Task: estimate the PBE+U result for F11Hf2NaNi (space group C2/m).
Answer: formation energy per atom -3.7 eV per atom

Q: What does r²SCAN give for Si6Ta2Ti (space group C222) (remark: doubtful: it includes the strain energy of another functional's geometry)?
A: The formation energy per atom is -0.5 eV per atom.

Q: What does DFT-LDA give for ordered PbHf0.5Ti0.5O3 (space group P4/mmm)?
A: The formation energy per atom is -2.8 eV per atom.

Q: What does MACE-MPA-0 (machine-learned potential) give for MnNi6Pt (space group P4/mmm)?
A: The formation energy per atom is -0.1 eV per atom.

Task: estimate the PET-OMAD-S (machine-learned potential) result for InN2Y (space group C2/m).
Answer: formation energy per atom -0.8 eV per atom

Task: estimate the GGA-PBEsol result for N5Ti4V (space group Immm).
Answer: formation energy per atom -1.8 eV per atom

Task: estimate the MACE-MPA-0 (machine-learned potential) result for ordered Cd0.5Mg0.25Zn0.25S (space group P2221).
Answer: formation energy per atom -0.9 eV per atom

Q: What does GGA-PBEsol give for HfAuSiP (space group P4/nmm)?
A: The formation energy per atom is -0.5 eV per atom.

Task: estimate the GGA-PBEsol result for ordered BeZn0.5Cd1.5S3 (space group P1).
Answer: formation energy per atom -0.8 eV per atom

Task: estimate the GGA-PBE result for ordered Al0.5In0.5N (space group R-3m).
Answer: formation energy per atom -0.3 eV per atom

Task: estimate the GGA-PBE result for ClCsI2Sr (space group P4/mmm).
Answer: formation energy per atom -2.0 eV per atom

Task: estimate the GGA-PBE result for CoSnTi (space group P63/mmc).
Answer: formation energy per atom -0.3 eV per atom

Q: What does GGA-PBE give for Ga3PAs2 (space group P3m1)?
A: The formation energy per atom is -0.4 eV per atom.

Task: estimate the GGA-PBEsol result for N4PbSi2 (space group Pm) (remark: doubtful: it includes the strain energy of another functional's geometry).
Answer: formation energy per atom -0.2 eV per atom

Q: What does GGA-PBEsol give for Hg3Zn3SeTe5 (space group P3m1)?
A: The formation energy per atom is -0.3 eV per atom.

Task: estimate the vdW-DF-C09 result for BInN2 (space group Amm2) (remark: doubtful: it includes the strain energy of another functional's geometry).
Answer: formation energy per atom -0.4 eV per atom

Task: estimate the DFT-LDA result for Ir6NiPt (space group P-6m2) (remark: doubtful: it includes the strain energy of another functional's geometry).
Answer: formation energy per atom 0.2 eV per atom

Q: What does optB88-vdW give for LiLu4InS8 (space group F-43m)?
A: The formation energy per atom is -2.0 eV per atom.

Q: What does GGA-PBEsol give for NaPdGa8 (space group C2/m)?
A: The formation energy per atom is -0.2 eV per atom.

Task: estimate the LAK result for Ca2SnSb (space group Amm2).
Answer: formation energy per atom -0.6 eV per atom

Task: estimate the rSCAN result for AlCr2Se6V (space group R3) (remark: doubtful: it includes the strain energy of another functional's geometry).
Answer: formation energy per atom -0.9 eV per atom

Task: estimate the GGA-PBEsol result for ordered PbS0.8Se0.2 (space group I-4m2).
Answer: formation energy per atom -0.3 eV per atom

Task: estimate the MACE-MPA-0 (machine-learned potential) result for STe5Zn6 (space group P31m).
Answer: formation energy per atom -0.5 eV per atom

Task: estimate the r²SCAN result for BGa3P3Sb (space group Pmm2).
Answer: formation energy per atom -0.2 eV per atom